formula  space group  case  expt.  method  theoretical band gap [eV]
KLa2FeO6  R-3, No. 148  -  -  HSE  2.74
δ-NbNi3  -  -  -  HSE  0.00
BaSr4N2Se2  C2/m, No. 12  -  -  AM05  0.77
ε-Cu3Sn  Pmmn, No. 59  -0.8% equibiaxial strain in (001)  unstrained Cu3Sn (phase not stated): band gap = 0 eV (a metal, no gap)  r2SCAN-L  0.00